* diamond cubic silicon, titanium interstitial (Ti_i), charge +2, spin 1, about C3v symmetry, nucleus: Si with 4 Si at 2.36 to 2.47 Å and 1 Ti at 2.74 Å, 2.74 Å from the atom with the most spin, mean of 3 alike: HSE06 (remark: the isotropic part lacks core polarization) eigenvalue of A(²⁹Si) closest to zero 2.17 MHz, ²⁹Si principal hyperfine coupling constant (intermediate in magnitude) 6.38 MHz, ²⁹Si principal hyperfine coupling constant of largest magnitude 6.72 MHz